Simulation summary

[PET-MAD-S 1.6 (machine-learned potential)] HfTa2Si6 [C222], N_i^×, 36-atom supercell, referenced to the pure elements: defect formation energy = 0.38 eV
[MACE-MPA-0 (machine-learned potential)] L12 PtNi3, V_Ni^×, in the nickel-rich limit, using a cell of 32 atoms: defect formation energy = 1.33 eV
[MACE-MPA-0 (machine-learned potential)] HfSnO4 [Cmmm], Sn_Hf^×, 24-atom supercell, referenced to the pure elements: defect formation energy = 5.70 eV
[PBE+D3(BJ)] TaMoS4 [P-6m2], V_Mo^×, 24-atom supercell, referenced to the pure elements: defect formation energy = 6.85 eV
[PBEsol] In4PAsSb2 [P3m1], Sb_P^×, biaxially strained by -0.75% in the (0001) plane (ordered-cell indices), supercell of 32 atoms, chemical potentials of the pure elements: defect formation energy = 0.22 eV
[LDA] GeSi5N8 [I-4], V_Si^× (site 2 of 2), 28-atom supercell, referenced to the pure elements (remark: doubtful: it includes the strain energy of another functional's geometry): defect formation energy = 10.92 eV
[PBEsol] CoNiSi4 [Pmmn], Si_Co^×, 24-atom supercell, referenced to the pure elements: defect formation energy = 3.92 eV
[MACE-MPA-0+D3(BJ) (machine-learned potential)] GeSiO4 [P-42_1m], V_Si^×, 24-atom supercell, referenced to the pure elements: defect formation energy = 14.09 eV